Simulation summary

Crystal & Space group & experiment & Functional & Result \\
\hline
vlodavetsite (Ca₂Al(SO₄)₂ClF₂·4H₂O) & - & - & r2SCAN shifted to the HSE06 gap & refractive index extrapolated to infinite wavelength 1.54; ε∞ 2.38; real refractive index (589 nm) 1.55; Δn(λ → ∞) 0.051; birefringence Δn at 589 nm 0.053; νd 76 \\
VTe₄ & P4/mcc, #124 & - & r2SCAN+rVV10 & average Bader volume of V 11.5 Å^3; average Bader volume of Te 33.8 Å^3 \\
Sc₅SnSi₂ & I4/mcm, #140 & - & r2SCAN & ⟨q_Bader⟩(Sc) 1.32 e; ⟨q_Bader⟩(Sn) -2.42 e; ⟨q_Bader⟩(Si) -2.10 e \\
SrTcO3 & Imma & - & r2SCAN & average spin moment ms per Tc site including the moments it induces 2.56 Bohr magnetons \\
BaGdCo₂O₅ & P4/mmm, #123 & - & r2SCAN+U & volume-specific absorption cross-section σ_abs/V of a small sphere in H₂O (400–700 nm) 6.1 μm²/μm³; volume-specific absorption cross-section σ_abs/V of a small sphere in H₂O (700–1350 nm) 16 μm²/μm³ \\
BaMgPt₂Ga & I4̄m2, #119 & - & r2SCAN & shortest Mg–Pt bond length 2.63 angstrom; shortest Pt–Ga bond length 2.63 angstrom; shortest Ba–Pt bond length 3.37 angstrom \\
Na3Sm2TmS6 & C2/m & - & r2SCAN shifted to the HSE06 gap & RI (λ = 589 nm, ⊥ ab plane) 2.23; refractive index n along [100] at λ = 589 nm 2.38; nb(589 nm) 2.38 \\
PdAsSe & P213 & PdAsSe (kalungaite, Pa-3): density = 7.59 g/cm³ (calculated from X-ray cell, natural mineral) & r2SCAN & G 39.3 GPa; Young modulus 105 GPa; ν 0.33; volumetric mass density 7.46 g/cm³; bulk modulus under hydrostatic loading 104 GPa; universal anisotropy factor AU 0.16 \\